Calculated properties

[HSE06 on r²SCAN geometries] Si (Fd-3m, cubic), 90° Shockley partial dislocation with an C interstitial, Burgers vector 1/6⟨112⟩, line along ⟨110⟩, glide plane (111), core structure: glide set, with the single-period reconstruction, one defect per 15.4 Å of line (remark: the same calculation in r2SCAN missed its lab check): defect–dislocation binding energy at EF = EV + 0.1 eV, positive for attraction = 1.89 eV, defect–dislocation binding energy at EF = EV + 0.98 eV, positive for attraction = 2.45 eV
[dielectric-dependent r²SCAN hybrid on r²SCAN geometries] SiC (P6₃mc, hexagonal), Si vacancy at the C core of the Frank partial of vacancy type, 4H polytype, Burgers vector 1/4[0001], line along ⟨11-20⟩, fault plane (0001), lowest core structure found, one defect per 12.3 Å of line (remark: the same calculation in r2SCAN missed its lab check in Si; a neighbour fills the vacancy at the core or in the bulk): Eb to the dislocation (Eb > 0 attractive), EF at midgap, q_core = 0, q_bulk = +1 = 3.72 eV